First-principles data

Task: estimate the binary-encounter-Bethe (BEB) theory on Hartree-Fock orbitals with an ωB97M-V threshold result for gaseous hfac (name: the neutral radical of the hexafluoroacetylacetonato ligand) (remark: not checked against measurements).
Answer: total cross section for ionization by electron impact at 12 eV 0.0212 Å², total cross section for ionization by electron impact at 15 eV 0.225 Å² and total cross section for ionization by electron impact at 20 eV 1.28 Å²